When N at the O position in ordered Hf$_{0.5}$Zr$_{0.5}$O$_{2}$ (space group Pc) (at an O site coordinated by 2 Hf and 2 Zr (mean distance 2.19 Å), magnetic moment 1 μB in charge state +6 and 0 μB in charge state +5) is calculated with HISS (remark: it has rearranged away from the named sites; one charge is never the lowest (negative U); an unsure charge correction; a lower structure may be missing; such values missed their lab check), the relaxation energy (charge +6, from the geometry of charge +5) is 1.38 eV, the Huang Rhys factor (charge +6, from the geometry of charge +5) is 45, the effective phonon energy (charge +6, along the +6/+5 configuration coordinate) is 26 meV and the effective phonon energy (charge +5, along the +6/+5 configuration coordinate) is 28 meV. We ran HISS on As at the Si position paired with H in an interstitial position in 4H-SiC (Si_h site, net magnetic moment 0 μB at q = +2 and 1 μB at q = +1, not the lowest-energy form but a metastable one at q = +1) (remark: one charge is never the lowest (negative U); the pair isn't bound at some charges; such values missed their lab check) and found that its relaxation energy (charge +2, from the geometry of charge +1) is 2.99 eV.